Calculated properties

- isolated Rh adatom on Rh(111) with in-surface Cu at a concentration of 1/4 ML: DFT (PBEsol) (remark: the added element's arrangement is assumed) nearest-neighbor Rh distance at the saddle point of the minimum-barrier hop 2.36 Å, height above the topmost atom of the clean surface at the saddle point of the lowest-barrier hop 1.73 Å, Bader charge at the saddle point of the lowest-barrier hop -0.04 e, unsigned Hirshfeld spin moment of the adatom in the transition state for the easiest hop 0.11 Bohr magnetons
- structurally rearranged amorphous SiO2 carrying free OH groups after adsorbing 2.8 HF molecules per square nanometer, removal of one surface atom as H2O(g), simulation cell with a 1.45 nm² cross-section parallel to the surface: r2SCAN+rVV10 (remark: not checked against measurements; a rebuilt layer, which a real surface needn't reach; an upper bound; one patch of a glass that a learned potential made) lowest removal energy found among the sites, with any ligands supplied by the surface 0.59 eV
- amorphous In-Ga oxide (In:Ga = 3:1), O atom (bonded to 3 In; 3.70 Å from the defect) at interstitial H (charge -1; as H on metal; nearest metals In at 1.8 Å, In at 2.0 Å, Ga at 2.4 Å, In at 2.9 Å and In at 3.5 Å): LAK on r2SCAN geometries (remark: such values missed their lab check; a learned potential made the glass; usually not the lowest form at this charge; includes a lasting rearrangement of the glass) ¹⁷O quadrupolar coupling constant C_Q 5.60 MHz
- SiH4 adsorbed on Ni(111): detailed balance with unit sticking on r2SCAN+rVV10//rev-vdW-DF2 (remark: the same calculation in rev-vdW-DF2 missed its lab check on binding energies; some starts fell apart, so it may be short-lived) base-10 logarithm of the desorption rate constant in s⁻¹ at 200 °C -8.5, base-10 logarithm of the desorption rate constant in s⁻¹ at 300 °C -4.5, base-10 logarithm of the desorption rate constant in s⁻¹ at 400 °C -1.7
- bare Cu(111) versus amorphous SiO2 with 4.1 OH per nm², initial uptake of AlCl3 after the inhibitor butanethiol (100 Pa; a layer with a one-molecule gap in each cell wherever it stays), precursor at 10 Pa: transition-state theory on optB88-vdW//r2SCAN+rVV10 (no better than guessing on published processes) (remark: r2SCAN+rVV10 missed its lab check on sticking probabilities; first steps on ideal surfaces, not a film's selectivity; one patch of a glass that a learned potential made; the limits are for a further step that takes 1 s or no time; the reference surface relaxed to a lower form; the slab has a lower form; this approach missed its lab check on selectivity; uptake on Cu(111) is rough; uptake on SiO2 may be too high) lower limit of the common logarithm of the Cu(111)-to-SiO2 uptake-rate ratio at 150 °C -4.6, lower limit of the common logarithm of the Cu(111)-to-SiO2 uptake-rate ratio at 250 °C -6.9, upper limit of the log10 uptake-rate ratio Cu(111)/SiO2 at 150 °C -1.5, upper limit of the log10 uptake-rate ratio Cu(111)/SiO2 at 250 °C -2.0
- amorphous HfO2 with 6.7 F/nm², reaction Hf(OCH3)4* → Hf vacancy + Hf(OCH3)4(g) at a top Hf atom (originally bonded to 5 F and 1 O), simulation cell with a 1.19 nm² cross-section parallel to the surface: HSE06-D3(BJ)//r2SCAN+rVV10 (remark: not checked against measurements; one patch of a glass that a learned potential made; the surface is metastable, as it has a lower form) ΔE_des of the etch product 5.22 eV
- the reaction Ru(CH3)* + H* → Ru* + CH4* on Ru(0001): RPBE//rev-vdW-DF2 (remark: only an estimate, as no saddle converged) reaction barrier referenced to the separately adsorbed reactants 0.81 eV
- sandwich of m-phase HfO2(010) between tungsten (110) slabs (oxygen content raised by 5.6 atoms per nm²), O atom (bonded to 3 Hf at 2.04 to 2.12 Å; 2.8 Å from the defect's centre; 4.5 Å into the monoclinic HfO2(010) from the electrode's outer plane) at Cl on O's site (2.1 Å into the monoclinic HfO2(010) from the electrode's outer plane) in a stack: r2SCAN ΔSCF (remark: atoms' shifts narrowly missed their lab check; one small model of the interface; includes a wider rearrangement of the stack; atoms move off their sites) change in the same atom's O 1s binding energy on introducing the defect -0.73 eV